DFT results

RhSi (rhodium monosilicide) in Pnma, Cl(i), Cl takes a site of Si and pushes that atom out, under 1 bar each of HCl and H2, if no compound forms
functional: r2SCAN
remark: not checked against measurements
log10 of the equilibrium concentration of dissolved Cl in atoms per host atom at 100 °C: -85.7
log10 of the equilibrium concentration of dissolved Cl in atoms per host atom at 400 °C: -49.8
log10 of the equilibrium concentration of dissolved Cl in atoms per host atom at 800 °C: -33.0

NbC in Fm-3m, interstitial Cl, Cl takes a site of C and pushes that atom out, under 1 bar each of HCl and H2, if no compound forms
functional: r2SCAN
remark: not checked against measurements; the defect's cell may have distorted, which slightly raises its energy; the small cell strains the interstitial, raising its energy
log10 of the equilibrium concentration of dissolved Cl in atoms per host atom at 100 °C: -106.9
log10 of the equilibrium concentration of dissolved Cl in atoms per host atom at 400 °C: -61.0
log10 of the equilibrium concentration of dissolved Cl in atoms per host atom at 800 °C: -39.5

HfB2 (hafnium diboride) in P6/mmm, Cl(i), under 1 bar of Cl2, if no compound forms
functional: RPBE on rescaled r²SCAN geometries
remark: not checked against measurements
log10 of the equilibrium concentration of dissolved Cl in atoms per host atom at 100 °C: -169.9
log10 of the equilibrium concentration of dissolved Cl in atoms per host atom at 400 °C: -96.5
log10 of the equilibrium concentration of dissolved Cl in atoms per host atom at 800 °C: -62.4

Ti5Si3 in P63/mcm, interstitial Cl, under 1 bar each of HCl and H2, if no compound forms
functional: r²SCAN+rVV10 on rescaled r²SCAN geometries
remark: not checked against measurements; beyond the dilute limit, so only a formal value
log10 of the equilibrium concentration of dissolved Cl in atoms per host atom at 100 °C: 7.3
log10 of the equilibrium concentration of dissolved Cl in atoms per host atom at 400 °C: 1.3
log10 of the equilibrium concentration of dissolved Cl in atoms per host atom at 800 °C: -1.3

AlTi2N in P63/mmc, Cl(i), under 1 bar each of HCl and H2, if no compound forms
functional: PBEsol on rescaled r²SCAN geometries
remark: not checked against measurements
log10 of the equilibrium concentration of dissolved Cl in atoms per host atom at 100 °C: -42.9
log10 of the equilibrium concentration of dissolved Cl in atoms per host atom at 400 °C: -26.4
log10 of the equilibrium concentration of dissolved Cl in atoms per host atom at 800 °C: -18.6